monoclinic Ga2Se5 (No. 12), 2D slab, N = 2 layers by MGGAC => calculated band gap 2.1 eV
orthorhombic Ag2CdGeSe2Te2 (No. 42) by HSE06 hybrid DFT => calculated band gap 0.4 eV
rhombohedral Cs5CuSb2 (No. 166) by HSE06 hybrid DFT => calculated band gap 1.4 eV
monoclinic BaLa5Sb6 (0 1 0) surface (No. 12), 13.9 Å thin film by DFT (PBEsol) => calculated band gap 0.0 eV